DFT results

| Crystal | Space group | Method | F_vib including zero-point energy at 50 K [meV atom⁻¹] | F_vib including zero-point energy at 100 K [meV atom⁻¹] | F_vib including zero-point energy at 200 K [meV atom⁻¹] | F_vib including zero-point energy at 298 K [meV atom⁻¹] | F_vib including zero-point energy at 600 K [meV atom⁻¹] | F_vib including zero-point energy at 1000 K [meV atom⁻¹] |
|---|---|---|---|---|---|---|---|---|
| LaPtGe | I41md | r²SCAN | 20 | 13 | -16 | -56 | -222 | -503 |